Calculated properties

r²SCAN+rVV10 with HSE06 band edges predicts that CaF2(111) [Fm-3m] grown on CeO2(111) [Fm-3m] has a valence band offset ΔE_v (positive if lower in CeO2) of -2.48 eV and a conduction band offset ΔE_c (positive if lower in CeO2) of 3.53 eV.

r²SCAN+rVV10 with HSE06 band edges gives MgSe(100) [Fm-3m] grown on BaTiO3(100) [P4mm] a valence band offset ΔE_v (positive if lower in BaTiO3) of 2.20 eV and a conduction band offset ΔE_c (positive if lower in BaTiO3) of 1.45 eV.

r²SCAN+rVV10 with HSE06 band edges gives AlInAs2(100) [P-4m2] [zincblende (110)] grown on Sr2PdO3(001) [Immm] a valence band offset ΔE_v (positive if lower in Sr2PdO3) of 1.33 eV and a conduction band offset ΔE_c (positive if lower in Sr2PdO3) of 0.70 eV.

r²SCAN+rVV10 with HSE06 band edges gives CdSe(10-10) [P63mc] grown on BaZrO3(100) [Pm-3m] a valence band offset ΔE_v (positive if lower in BaZrO3) of 1.18 eV and a conduction band offset ΔE_c (positive if lower in BaZrO3) of -2.05 eV.

r²SCAN+rVV10 with HSE06 band edges predicts that WSe2(0001) [P63/mmc] grown on SnF4(001) [I4/mmm] has a valence band offset ΔE_v (positive if lower in SnF4) of 5.26 eV and a conduction band offset ΔE_c (positive if lower in SnF4) of 1.13 eV.

r²SCAN+rVV10 with HSE06 band edges gives R-3m B6P(01-12) on Pmc21 InGaN2(100) [wurtzite (11-20)] a valence band offset ΔE_v (positive if lower in InGaN2) of 0.35 eV and a conduction band offset ΔE_c (positive if lower in InGaN2) of 1.96 eV.

r²SCAN+rVV10 with HSE06 band edges gives CuI(110) [F-43m] grown on ScTaO4(110) [P2/c] a valence band offset ΔE_v (positive if lower in ScTaO4) of 3.11 eV and a conduction band offset ΔE_c (positive if lower in ScTaO4) of -0.13 eV.

r²SCAN+rVV10 with HSE06 band edges predicts that BN(110) [F-43m] grown on In4Te3(010) [Pnnm] has a valence band offset ΔE_v (positive if lower in In4Te3) of -3.36 eV and a conduction band offset ΔE_c (positive if lower in In4Te3) of 1.97 eV.

r²SCAN+rVV10 with HSE06 band edges gives Li2CN2(101) [I4/mmm] grown on SnO(001) [P4/nmm] a valence band offset ΔE_v (positive if lower in SnO) of -1.10 eV and a conduction band offset ΔE_c (positive if lower in SnO) of 3.58 eV.

r²SCAN+rVV10 with HSE06 band edges gives MgTiO3(0001) [R-3] grown on Ga2O3(0001) [R-3c] a valence band offset ΔE_v (positive if lower in Ga2O3) of -0.75 eV and a conduction band offset ΔE_c (positive if lower in Ga2O3) of -0.12 eV.

r²SCAN+rVV10 with HSE06 band edges predicts that InSb(110) [F-43m] grown on Ge3N4(10-10) [P31c] has a valence band offset ΔE_v (positive if lower in Ge3N4) of 1.43 eV and a conduction band offset ΔE_c (positive if lower in Ge3N4) of -2.31 eV.

r²SCAN+rVV10 with HSE06 band edges gives La2TiO5(001) [Pnma] grown on CaF2(110) [Fm-3m] a valence band offset ΔE_v (positive if lower in CaF2) of 2.65 eV and a conduction band offset ΔE_c (positive if lower in CaF2) of -1.74 eV.

r²SCAN+rVV10 with HSE06 band edges gives PbSe(100) [Fm-3m] grown on SnO(001) [P4/nmm] a valence band offset ΔE_v (positive if lower in SnO) of 0.15 eV.

r²SCAN+rVV10 with dielectric-dependent hybrid r²SCAN band edges predicts that AlAs(110) [F-43m] grown on GaP(110) [F-43m] has a valence band offset ΔE_v (positive if lower in GaP) of -0.03 eV.

r²SCAN+rVV10 with HSE06 band edges predicts that P4/nmm LaOF(100) on Fm-3m SrCl2(110) has a valence band offset ΔE_v (positive if lower in SrCl2) of 0.72 eV and a conduction band offset ΔE_c (positive if lower in SrCl2) of 0.47 eV.

Measurements on the interface of GaSb with InAs find a valence band offset of 0.51 eV (GaSb's edge is the higher, 300 K, from measured broken-gap overlap plus InAs gap). Measurements on the interface of InAs with GaSb find a conduction band offset of 0.88 eV (GaSb's edge is the higher, 300 K). r²SCAN+rVV10 with dielectric-dependent hybrid r²SCAN band edges predicts that GaSb(110) [F-43m] grown on InAs(110) [F-43m], lattice match 2 (remark: this method missed its lab check) has a valence band offset ΔE_v (positive if lower in InAs) of 0.60 eV and a conduction band offset ΔE_c (positive if lower in InAs) of 0.89 eV.

r²SCAN+rVV10 with HSE06 band edges gives La2Si2O7(011) [P21/c] grown on LaAlO3(10-14) [R-3c] a valence band offset ΔE_v (positive if lower in LaAlO3) of 0.50 eV and a conduction band offset ΔE_c (positive if lower in LaAlO3) of 2.20 eV.

r²SCAN+rVV10 with HSE06 band edges gives AlP(110) [F-43m] grown on Ga2AsP(100) [P-4m2] [zincblende (110)] (remark: not checked against measurements) a valence band offset ΔE_v (positive if lower in Ga2AsP) of -1.09 eV and a conduction band offset ΔE_c (positive if lower in Ga2AsP) of -0.58 eV.

r²SCAN+rVV10 with HSE06 band edges gives F-43m AlP(100) on P21/c ZnAs2(100) a valence band offset ΔE_v (positive if lower in ZnAs2) of -0.89 eV and a conduction band offset ΔE_c (positive if lower in ZnAs2) of 0.50 eV.

r²SCAN+rVV10 with HSE06 band edges gives GeS(100) [Pnma] grown on PtS2(0001) [P-3m1] a valence band offset ΔE_v (positive if lower in PtS2) of 0.48 eV and a conduction band offset ΔE_c (positive if lower in PtS2) of 0.97 eV.

r²SCAN+rVV10 with dielectric-dependent hybrid r²SCAN band edges gives InAs(100) [F-43m] grown on CdSnAs2(100) [I-42d], lattice match 3 (remark: not checked against measurements) a valence band offset ΔE_v (positive if lower in CdSnAs2) of -0.05 eV and a conduction band offset ΔE_c (positive if lower in CdSnAs2) of 0.05 eV.

r²SCAN+rVV10 with HSE06 band edges predicts that MoSe2(0001) [P63/mmc] grown on GaAs(110) [F-43m] has a valence band offset ΔE_v (positive if lower in GaAs) of -0.07 eV and a conduction band offset ΔE_c (positive if lower in GaAs) of 0.02 eV.

r²SCAN+rVV10 with HSE06 band edges predicts that RbLaSe2(0001) [R-3m] grown on SiO2(101) [P41212] has a valence band offset ΔE_v (positive if lower in SiO2) of 4.81 eV and a conduction band offset ΔE_c (positive if lower in SiO2) of 0.13 eV.

r²SCAN+rVV10 with HSE06 band edges gives MgAl2O4(110) [Fd-3m] grown on SrZrO3(001) [Pnma] a valence band offset ΔE_v (positive if lower in SrZrO3) of -0.13 eV and a conduction band offset ΔE_c (positive if lower in SrZrO3) of 1.83 eV.